a-SiO2 slab with 4.1 surface OH per nm², reaction O-H* + Mo(NtBu)2(NMe2)2 → O-Mo(NtBu)2(NMe2)* + HNMe2 (Mo(NtBu)2(NMe2)2 = bis(tert-butylimido)bis(dimethylamido)molybdenum), A = 1.45 nm², P = 10 Pa | transition-state theory on rev-vdW-DF2//r2SCAN+rVV10 (remark: this method missed its lab check on sticking probabilities; an upper limit; no saddle was found; one patch of a glass that a learned potential made; the slab has a lower form) | log10(net TOF / s⁻¹) at 150 °C, without competing reactions: 4.2 | log10(net TOF / s⁻¹) at 250 °C, without competing reactions: 4.1 | log10(net TOF / s⁻¹) at 350 °C, without competing reactions: 4.1 | log10(net TOF / s⁻¹) at 450 °C, without competing reactions: 4.0
NH2/NH-terminated amorphous Si3N4 (4.3 NH2/nm², 4.3 NH/nm²), reaction Mo(CO)6 → MoC6O6(NH2)* (in which the surface's Si-N bond parts, with what it took from the surface in brackets) at a full inhibitor layer of HCOOH (bound by HCOOH + NH2* → CHO2* + NH3; 4.3 per nm²), less one molecule per cell,, A = 1.16 nm², P = 10 Pa | transition-state theory on r2SCAN+rVV10 (remark: not checked against measurements; an unconfirmed saddle; its edge-sharing tetrahedra may be unusually reactive; one patch of a glass that a learned potential made; the slab has a lower form; with estimated vibrations) | log10(net TOF / s⁻¹) at 150 °C, without competing reactions: -11.3 | log10(net TOF / s⁻¹) at 250 °C, without competing reactions: -9.5 | log10(net TOF / s⁻¹) at 350 °C, without competing reactions: -8.3
bare (0001) face of ruthenium, reaction [C6H5N]H* + AlEt3 → [C6H5N]AlEt2* + C2H6 (AlEt3 = triethylaluminium) at a full inhibitor layer of aniline (bound by aniline → C6H6N* + ½ H2; 1.9 per nm²), A = 1.57 nm², P = 10 Pa | transition-state theory on optB88-vdW//r2SCAN+rVV10 (remark: not checked against measurements; a higher saddle may lie on the way; with estimated vibrations) | log10(net TOF / s⁻¹) at 150 °C, without competing reactions: 0.0 | log10(net TOF / s⁻¹) at 250 °C, without competing reactions: 2.5 | log10(net TOF / s⁻¹) at 350 °C, without competing reactions: 3.4
bare (110) face of tungsten, reaction HfCp(OMe)3 → C8H13HfO3* + H* (by C-H scission; HfCp(OMe)3 = (cyclopentadienyl)trimethoxohafnium) at a full inhibitor layer of aniline (bound by aniline → C6H6N* + ½ H2; 2.0 per nm²), A = 1.48 nm², P = 10 Pa | transition-state theory on optB88-vdW//r2SCAN+rVV10 (remark: not checked against measurements; assumes that the H is carried off; with estimated vibrations) | log10(net TOF / s⁻¹) at 150 °C, without competing reactions: 0.3 | log10(net TOF / s⁻¹) at 250 °C, without competing reactions: -1.2 | log10(net TOF / s⁻¹) at 350 °C, without competing reactions: -2.2
a-HfO2 slab with 6.7 surface OH per nm², reaction O-[C5H13O2Si]* + Hf(NMe2)4 → O-Hf(NMe2)3* + [C5H13O2Si]NMe2* (Hf(NMe2)4 = tetrakis(dimethylamido)hafnium) at a full inhibitor layer of trimethoxy(propyl)silane (bound by Si(nPr)(OMe)3 + H* → SiC5H13O2* + CH4O; 2.5 per nm²), A = 1.19 nm², P = 10 Pa | transition-state theory on r2SCAN+rVV10 (remark: not checked against measurements; from a constrained structure, not a true saddle; one patch of a glass that a learned potential made; the final products' energy is unknown; with estimated vibrations) | log10(net TOF / s⁻¹) at 150 °C, without competing reactions: -41.9 | log10(net TOF / s⁻¹) at 250 °C, without competing reactions: -35.4 | log10(net TOF / s⁻¹) at 350 °C, without competing reactions: -30.9
a-Al2O3 slab with 7.2 surface OH per nm², reaction C3H9OSi* + H2O → C3H10OSi + OH* at a full inhibitor layer of (dimethylamino)trimethylsilane (bound by SiMe3(NMe2) + H* → SiC3H9* + C2H7N; 2.7 per nm²), A = 1.11 nm², P = 10 Pa | transition-state theory on ωB97M-V//r2SCAN+rVV10 (remark: r2SCAN+rVV10 missed its lab check on layers' densities and losses; a higher saddle may lie on the way; one patch of a glass that a learned potential made; other bonds change too; the slab has a lower form) | log10(net TOF / s⁻¹) at 150 °C, without competing reactions: -5.7 | log10(net TOF / s⁻¹) at 250 °C, without competing reactions: -4.6 | log10(net TOF / s⁻¹) at 350 °C, without competing reactions: -3.7 | log10(net TOF / s⁻¹) at 450 °C, without competing reactions: -3.1